formula & symmetry & case & method & result \\
\hline
K1 S4 Si1 Y1 & P2$_1$, #4 & - & DFT-r2SCAN & mean phonon frequency (K) 92 cm-1; mean phonon frequency (Y) 137 cm-1; mean phonon frequency (Si) 403 cm-1; mean phonon frequency (S) 241 cm-1 \\
Al2 Bi1 P1 & I-42d, #122 & calculated at 300 K & r2SCAN+rVV10 & median free path (heat carriers) 750 nm; median speed (heat carriers) 2.4 km/s; median lifetime (heat carriers) 300 ps \\